First-principles data

According to r²SCAN+rVV10, C6H12N2O6P2Zn2 in #14 has an average Bader charge of N of -1.09 e, an average Bader charge of H of 0.06 e, an average Bader charge of Zn of 1.35 e, an average Bader charge of C of 0.08 e, an average Bader charge of P of 3.68 e and an average Bader charge of O of -1.52 e.

According to DFT (r2SCAN), LaIrAs in #194 has a small-sphere absorption in water over the 400–700 nm range of 18 μm²/μm³ and a small-sphere absorption in water over the 700–1350 nm range of 7.9 μm²/μm³.